First-principles data

We ran CCSD(T)//ωB97X-D3(BJ) on the gas-phase dissociative electron attachment e⁻ + 1-C4H8 → C2H5 + C2H3⁻ (parent molecule: 1-butene) (remark: not checked against measurements) and found that its thermochemical threshold Eth(0 K) is 3.55 eV.

When the gas-phase ion-pair formation e⁻ + NiI(NH2) → Ni(NH2)⁺ + I⁻ + e⁻ is calculated with r2SCAN-D4//ωB97X-D3(BJ) (remark: not checked against measurements), the thermochemical threshold Eth(0 K) is 7.81 eV.